{"formula": "ordered Ca0.75Sr0.25", "sg": "Pm-3m", "case": "neutral interstitial C, 32-atom supercell, Sr-rich conditions", "xc": "DFT-r2SCAN", "formation energy [eV]": 0.40}
{"formula": "Co3O4", "sg": "Fd-3m", "case": "neutral Co vacancy (6-fold site), 28-atom supercell, Co-rich conditions", "xc": "DFT-PBE", "remark": "doubtful", "formation energy [eV]": 2.27}
{"formula": "SnGe3Si2N8", "sg": "R3m", "case": "neutral N vacancy (next to 2 Ge and 2 Si), 28-atom cell, from the pure elements", "xc": "DFT-PBEsol", "formation energy [eV]": 3.48}
{"formula": "ordered GaP0.5As0.5", "sg": "R3m", "case": "neutral Ga-on-P antisite (site 1 of 2), 32-atom supercell, referenced to the pure elements", "xc": "DFT-PBEsol", "formation energy [eV]": 2.10}
{"formula": "hcp Al", "sg": "P63/mmc", "case": "neutral lattice vacancy, 72-atom supercell, referenced to the pure elements", "xc": "CHGNet 0.3.0 (machine-learned potential)", "formation energy [eV]": 0.18, "observed": "Al (Fm-3m): vacancy formation energy 0.67 eV (monovacancy)"}
{"formula": "In3Ga4P5As2", "sg": "Cm", "case": "neutral P vacancy (site 3 of 5), 28-atom cell, from the pure elements", "xc": "DFT-PBEsol", "remark": "doubtful: it includes the strain energy of another functional's geometry", "formation energy [eV]": 2.48}
{"formula": "GaAlBi2", "sg": "P3m1", "case": "neutral Al interstitial, 36-atom cell, from the pure elements", "xc": "DFT-r2SCAN", "formation energy [eV]": 1.73}
{"formula": "Zr2GeSiO8", "sg": "Cmm2", "case": "neutral O vacancy (site 2 of 4), 24-atom supercell, referenced to the pure elements", "xc": "DFT-r2SCAN", "remark": "doubtful: it includes the strain energy of another functional's geometry", "formation energy [eV]": 4.09}